Computed values

- Co2Sc7Se2 (Imm2, orthorhombic), (010)-oriented surface, 6.9 Å film: optPBE-vdW density of states N(E) averaged over approximately EF ± 0.2 eV 1.271 states/eV per atom